Ir1 Mg1 Mn1 Pt1 (space group F-43m, no. 216); r2SCAN meta-GGA (remark: not the ground state); mass per unit volume 13.20 g/cm^3; mean distance to the closest neighbouring atom 2.671 Å; cell parameter a 6.168 Å; mean distance d_avg of the 8 nearest atoms from the Ir site 2.671 Å